First-principles data

Crystal	System	Method	Remark	Result
amorphous Al2O3 with 7.2 OH per nm²	reaction [C6H5O]* + MoCl5 → Cl* + [C6H5O]MoCl4 at a full inhibitor layer of phenol (bound by phenol + OH* → C6H5O* + H2O; 3.6 per nm²), 1.11 nm² cell, gas at 10 Pa	transition-state theory on r2SCAN+rVV10	not checked against measurements; from a constrained structure, not a true saddle; one patch of a glass that a learned potential made; the constraint may raise the top; the products lie above the transition state; the slab has a lower form; with estimated vibrations	log10 of the net rate per site in s⁻¹, ignoring competing reactions (250 °C) -5.2; log10 of the net rate per site in s⁻¹, ignoring competing reactions (400 °C) -4.6; log10 of the net rate per site in s⁻¹, ignoring competing reactions (550 °C) -4.2
clean W(110)	reaction HfCl4 → HfCl3* + Cl* at a full inhibitor layer of pyrrole (bound by pyrrole → C4H4N* + ½ H2; 4.7 per nm²), 10 Pa gas pressure, 1.48 nm² cell	transition-state theory on r2SCAN+rVV10	not checked against measurements; the product can fall back, so it assumes a further step that takes 1 s; with estimated vibrations	log10 of the net rate per site in s⁻¹, ignoring competing reactions (150 °C) -18.4; log10 of the net rate per site in s⁻¹, ignoring competing reactions (250 °C) -17.5; log10 of the net rate per site in s⁻¹, ignoring competing reactions (350 °C) -16.9
Ge(100)-(2×1):H with one H per dimer atom	reaction SiH4 → SiH3* + H*, 10 Pa gas pressure, 1.28 nm² cell	transition-state theory on HSE06-D3(BJ)//r2SCAN+rVV10	r2SCAN+rVV10 missed its lab check on sticking probabilities; the product can fall back, so it assumes a further step that takes 1 s; with estimated vibrations	log10 of the net rate per site in s⁻¹, ignoring competing reactions (150 °C) -17.3; log10 of the net rate per site in s⁻¹, ignoring competing reactions (250 °C) -13.4; log10 of the net rate per site in s⁻¹, ignoring competing reactions (350 °C) -10.7; log10 of the net rate per site in s⁻¹, ignoring competing reactions (450 °C) -9.1
bare Mo(110)	reaction OctSH → C8H17S* + H* (by C-H scission; OctSH = 1-octanethiol), 1.54 nm² cell, gas at 10 Pa	transition-state theory on r2SCAN+rVV10	this method missed its lab check on sticking probabilities; assumes that the H is carried off; with estimated vibrations	log10 of the net rate per site in s⁻¹, ignoring competing reactions (150 °C) 3.8; log10 of the net rate per site in s⁻¹, ignoring competing reactions (250 °C) 4.3; log10 of the net rate per site in s⁻¹, ignoring competing reactions (350 °C) 4.2; log10 of the net rate per site in s⁻¹, ignoring competing reactions (450 °C) 4.2
methylated amorphous SiO$_2$ with 2.8 × 10¹⁴ Si-CH$_3$/cm² and 1.4 × 10¹⁴ OH/cm² (SiOCH model)	reaction Ru(tmm)(CO)3 → Ru(tmm)(CO)2* + CO (Ru(tmm)(CO)3 = tricarbonyl(trimethylenemethane)ruthenium) at a full inhibitor layer of HCOOH (bound by HCOOH + OH* → CHO2* + H2O; 1.4 per nm²), less one molecule per cell,, 10 Pa gas pressure, 1.45 nm² cell	transition-state theory on ωB97M-V//r2SCAN+rVV10	not checked against measurements; an unconfirmed saddle; one patch of a glass that a learned potential made; the slab may have a lower form; with estimated vibrations	log10 of the net rate per site in s⁻¹, ignoring competing reactions (150 °C) -14.1; log10 of the net rate per site in s⁻¹, ignoring competing reactions (250 °C) -11.5; log10 of the net rate per site in s⁻¹, ignoring competing reactions (350 °C) -9.7
bare TiN(100) slab	reaction Zr(NMe2)4 → C8H23N4Zr* + H* (by C-H scission, on the surface's metal atoms; Zr(NMe2)4 = tetrakis(dimethylamido)zirconium) at a full inhibitor layer of butanethiol (bound by BuSH → C4H9S* + ½ H2; 5.6 per nm²), 10 Pa gas pressure, 1.78 nm² cell	transition-state theory on r2SCAN+rVV10	not checked against measurements; from a constrained structure, not a true saddle; the final products' energy is unknown; the inhibitors move aside, over an unknown barrier; the reference layer relaxed to a lower form; with estimated vibrations	log10 of the net rate per site in s⁻¹, ignoring competing reactions (150 °C) -56.9; log10 of the net rate per site in s⁻¹, ignoring competing reactions (250 °C) -47.5; log10 of the net rate per site in s⁻¹, ignoring competing reactions (350 °C) -41.1
bare Cu(111)	reaction Hf(NMe2)4 → C8H23HfN4* + H* (by C-H scission; Hf(NMe2)4 = tetrakis(dimethylamido)hafnium) at a full inhibitor layer of acetic acid (bound by AcOH → C2H3O2* + ½ H2; 6.7 per nm²), 1.48 nm² cell, gas at 10 Pa	transition-state theory on r2SCAN+rVV10	not checked against measurements; assumes that the H is carried off; the inhibitors move aside, over an unknown barrier; with estimated vibrations	log10 of the net rate per site in s⁻¹, ignoring competing reactions (150 °C) -12.0; log10 of the net rate per site in s⁻¹, ignoring competing reactions (250 °C) -10.8; log10 of the net rate per site in s⁻¹, ignoring competing reactions (350 °C) -9.9
clean Ru(0001)	reaction Ru(EtCp)2 → C14H17Ru* + H* (by C-H scission; Ru(EtCp)2 = bis(ethylcyclopentadienyl)ruthenium) at a full inhibitor layer of methanesulfonic acid (bound by MeSO3H → CH3SO3* + ½ H2; 5.7 per nm²), 10 Pa gas pressure, 1.57 nm² cell	transition-state theory on optB88-vdW//r2SCAN+rVV10	not checked against measurements; an inhibitor lifts off the surface, over an unknown barrier; assumes that the H is carried off; includes a rearrangement of the surface; the inhibitors move aside, over an unknown barrier; with estimated vibrations	log10 of the net rate per site in s⁻¹, ignoring competing reactions (150 °C) -11.1; log10 of the net rate per site in s⁻¹, ignoring competing reactions (250 °C) -9.3; log10 of the net rate per site in s⁻¹, ignoring competing reactions (350 °C) -8.0
bare TiSi$_2$ (C54) (001)	reaction Ru(tmm)(CO)3 → Ru(tmm)(CO)2* + CO* (Ru(tmm)(CO)3 = tricarbonyl(trimethylenemethane)ruthenium) at a full inhibitor layer of 3-hexyne (bound by hexyne → C6H9* + H*; 2.6 per nm²), less one molecule per cell,, 10 Pa gas pressure, 1.57 nm² cell	transition-state theory on optB88-vdW//r2SCAN+rVV10	not checked against measurements; other bonds change too; the product can fall back, so it assumes a further step that takes 1 s; the slab has a lower form; with estimated vibrations	log10 of the net rate per site in s⁻¹, ignoring competing reactions (150 °C) 3.2; log10 of the net rate per site in s⁻¹, ignoring competing reactions (250 °C) -0.3; log10 of the net rate per site in s⁻¹, ignoring competing reactions (350 °C) -2.7
amorphous MoO3 with 4.1 OH per nm² (a model of molybdenum's native oxide)	reaction [C2H3O2]* + Ru(tmm)(CO)3 → [C2H3O2]Ru(tmm)(CO)2* + CO (Ru(tmm)(CO)3 = tricarbonyl(trimethylenemethane)ruthenium) at a full inhibitor layer of acetic acid (bound by AcOH + OH* → C2H3O2* + H2O; 4.1 per nm²), less one molecule per cell,, 1.46 nm² cell, gas at 10 Pa	transition-state theory on r2SCAN+rVV10	not checked against measurements; a structure isn't fully relaxed; an unconfirmed saddle; one patch of a glass that a learned potential made; the reference layer relaxed to a lower form; with estimated vibrations	log10 of the net rate per site in s⁻¹, ignoring competing reactions (150 °C) -15.7; log10 of the net rate per site in s⁻¹, ignoring competing reactions (250 °C) -12.8; log10 of the net rate per site in s⁻¹, ignoring competing reactions (350 °C) -10.8
Si(100)-(2×1):H with one H per dimer atom	reaction Si-H* + HfCpCl3 → Si-Cl* + HfH(C5H5)Cl2 (HfCpCl3 = trichloro(cyclopentadienyl)hafnium), 10 Pa gas pressure, 1.18 nm² cell	transition-state theory on HSE06-D3(BJ)//r2SCAN+rVV10	r2SCAN+rVV10 missed its lab check on sticking probabilities	log10 of the net rate per site in s⁻¹, ignoring competing reactions (150 °C) -8.1; log10 of the net rate per site in s⁻¹, ignoring competing reactions (250 °C) -6.8; log10 of the net rate per site in s⁻¹, ignoring competing reactions (350 °C) -6.0; log10 of the net rate per site in s⁻¹, ignoring competing reactions (450 °C) -5.4
amorphous Si$_3$N$_4$ surface with 4.3 NH$_2$ nm⁻² and 4.3 NH nm⁻²	reaction NH2* + ethanedithiol → C2H5S2* + NH3 (ethanedithiol = 1,2-ethanedithiol), 10 Pa gas pressure, 1.16 nm² cell	transition-state theory on rev-vdW-DF2//r2SCAN+rVV10	this method missed its lab check on sticking probabilities; a higher saddle may lie on the way; its edge-sharing tetrahedra may be unusually reactive; one patch of a glass that a learned potential made; the saddle covers only part of the step; the slab has a lower form	log10 of the net rate per site in s⁻¹, ignoring competing reactions (150 °C) -4.0; log10 of the net rate per site in s⁻¹, ignoring competing reactions (250 °C) -3.5; log10 of the net rate per site in s⁻¹, ignoring competing reactions (350 °C) -3.2; log10 of the net rate per site in s⁻¹, ignoring competing reactions (450 °C) -2.9
amorphous InGaZnO$_4$ surface with an OH density of 6.9 nm⁻²	reaction MoO2Cl2 → MoO2Cl* + Cl* at a full inhibitor layer of butanethiol (bound by BuSH + OH* → C4H9S* + H2O; 5.2 per nm²), less one molecule per cell,, 10 Pa gas pressure, 1.16 nm² cell	transition-state theory on rev-vdW-DF2//r2SCAN+rVV10	not checked against measurements; from a constrained structure, not a true saddle; one patch of a glass that a learned potential made; the product can fall back, so it assumes a further step that takes 1 s; the slab has a lower form; the top may be a constrained point on the way into the layer; with estimated vibrations	log10 of the net rate per site in s⁻¹, ignoring competing reactions (250 °C) -6.4; log10 of the net rate per site in s⁻¹, ignoring competing reactions (400 °C) -7.9; log10 of the net rate per site in s⁻¹, ignoring competing reactions (550 °C) -8.8
amorphous TiO2 with 4.1 OH per nm²	reaction [C4H12NSi]* + Ru(tmm)(CO)3 → [C4H12NSi]Ru(tmm)(CO)2* + CO (Ru(tmm)(CO)3 = tricarbonyl(trimethylenemethane)ruthenium) at a full inhibitor layer of bis(dimethylamino)dimethylsilane (bound by SiMe2(NMe2)2 + H* → SiC4H12N* + C2H7N; 2.0 per nm²), 1.46 nm² cell, gas at 10 Pa	transition-state theory on r2SCAN+rVV10	not checked against measurements; an unconfirmed saddle; one patch of a glass that a learned potential made; with estimated vibrations	log10 of the net rate per site in s⁻¹, ignoring competing reactions (150 °C) -16.9; log10 of the net rate per site in s⁻¹, ignoring competing reactions (250 °C) -13.9; log10 of the net rate per site in s⁻¹, ignoring competing reactions (350 °C) -11.8
amorphous HfO$_2$ surface with an OH density of 6.7 nm⁻²	reaction O-[C6H11]* + Ru(EtCp)2 → O-Ru(EtCp)* + [C6H11]EtCp (Ru(EtCp)2 = bis(ethylcyclopentadienyl)ruthenium) at a full inhibitor layer of 3-hexyne (bound by hexyne + H* → C6H11*; 2.5 per nm²), 10 Pa gas pressure, 1.19 nm² cell	transition-state theory on HSE06-D3(BJ)//r2SCAN+rVV10	not checked against measurements; an unconfirmed saddle; one patch of a glass that a learned potential made; the separated products may be too high; with estimated vibrations	log10 of the net rate per site in s⁻¹, ignoring competing reactions (150 °C) -41.5; log10 of the net rate per site in s⁻¹, ignoring competing reactions (250 °C) -33.9; log10 of the net rate per site in s⁻¹, ignoring competing reactions (350 °C) -28.8
hydroxylated monoclinic ZrO2(-111), with 4.5 bridging OH per nm²	reaction O-[C4H12NSi]* + Zr(NMe2)4 → O-Zr(NMe2)3* + [C4H12NSi]NMe2* (Zr(NMe2)4 = tetrakis(dimethylamido)zirconium) at a full inhibitor layer of bis(dimethylamino)dimethylsilane (bound by SiMe2(NMe2)2 + H* → SiC4H12N* + C2H7N; 2.3 per nm²), less one molecule per cell,, 1.33 nm² cell, gas at 10 Pa	transition-state theory on ωB97M-V//r2SCAN+rVV10	not checked against measurements; an unconfirmed saddle; other bonds change too; the product can fall back, so it assumes a further step that takes 1 s; with estimated vibrations	log10 of the net rate per site in s⁻¹, ignoring competing reactions (150 °C) -35.8; log10 of the net rate per site in s⁻¹, ignoring competing reactions (250 °C) -26.6; log10 of the net rate per site in s⁻¹, ignoring competing reactions (350 °C) -23.7
amorphous Ta$_2$O$_5$ surface with an OH density of 4.7 nm⁻²	reaction [C4H9S]* + HfCl4 → Cl* + [C4H9S]HfCl3 at a full inhibitor layer of butanethiol (bound by BuSH + OH* → C4H9S* + H2O; 3.1 per nm²), 10 Pa gas pressure, 1.27 nm² cell	transition-state theory on HSE06-D3(BJ)//r2SCAN+rVV10	not checked against measurements; a lower path may exist; from a constrained structure, not a true saddle; in the adsorbed product the ligand only bridges to the surface; one patch of a glass that a learned potential made; the product can fall back, so it assumes a further step that takes 1 s; the products lie above the transition state; the slab has a lower form; the top may be a constrained point on the way into the layer; with estimated vibrations	log10 of the net rate per site in s⁻¹, ignoring competing reactions (150 °C) -6.5; log10 of the net rate per site in s⁻¹, ignoring competing reactions (250 °C) -4.4; log10 of the net rate per site in s⁻¹, ignoring competing reactions (350 °C) -0.9
bare Co(0001)	reaction HfCl4 → HfCl3* + Cl*, 0.84 nm² cell, gas at 10 Pa	transition-state theory on rev-vdW-DF2//r2SCAN+rVV10	this method missed its lab check on sticking probabilities; the product can fall back, so it assumes a further step that takes 1 s	log10 of the net rate per site in s⁻¹, ignoring competing reactions (150 °C) 0.2; log10 of the net rate per site in s⁻¹, ignoring competing reactions (250 °C) 0.2; log10 of the net rate per site in s⁻¹, ignoring competing reactions (350 °C) 0.2; log10 of the net rate per site in s⁻¹, ignoring competing reactions (450 °C) -0.3
a-WO$_3$ surface (4.1 OH nm⁻²) representing the native oxide of tungsten	reaction [C4H10O3P]* + Ru(tmm)(CO)3 → [C4H10O3P]Ru(tmm)(CO)2* + CO (Ru(tmm)(CO)3 = tricarbonyl(trimethylenemethane)ruthenium) at a full inhibitor layer of butylphosphonic acid (bound by BuPO3H2 + OH* → PC4H10O3* + H2O; 1.4 per nm²), less one molecule per cell,, 10 Pa gas pressure, 1.46 nm² cell	transition-state theory on r2SCAN+rVV10	not checked against measurements; an unconfirmed saddle; one patch of a glass that a learned potential made; with estimated vibrations	log10 of the net rate per site in s⁻¹, ignoring competing reactions (150 °C) -19.1; log10 of the net rate per site in s⁻¹, ignoring competing reactions (250 °C) -15.6; log10 of the net rate per site in s⁻¹, ignoring competing reactions (350 °C) -13.1